Calculated properties

crystal & space group & case & theory & result \\
\hline
Zr$_3$Pt$_2$AuAl$_3$ & P$\bar{6}$2m & - & PBEsol & computed band gap 0.0 eV \\
K$_2$LiScCl$_6$ & I4/m & Cs$_{K}$ defect, 1 in 10 & r²SCAN+rVV10 & substitution energy -0.2 eV \\
(0001) Mg$_3$YSc$_3$ surface & P6$_3$/m & 13.1 Å film & HSE03 & work function 3.7 eV \\
GaAlNP & P$\bar{4}$m2 & O$_{N}$ defect, 1 in 8 & r2SCAN & density of states within about 0.4 eV of the Fermi level 0.061 states/eV per atom \\